Calculated properties

Calculations on the (11-21) surface of Si3N4 (space group P63/m) (β-Si3N4-type structure, 13.8 Å slab, relaxed in the 1×1 cell, a corrugated cut whose sides interlock by 0.52 Å, with Si outermost on both sides) with r2SCAN (remark: a lower structure may be missing; may depend on the slab's thickness; may be a surface state) yield an energy to raise an electron from the highest filled state to the vacuum level of 5.82 eV. Calculations on the (100) surface of HfO2 (space group P42/nmc) (tetragonal structure, 17.9 Å slab, relaxed in the 1×1 cell, cut between atomic planes 1.79 Å apart, with Hf and O outermost on both sides) with r2SCAN (remark: may depend on the slab's thickness; may be a surface state) yield an energy to raise an electron from the highest filled state to the vacuum level of 5.81 eV.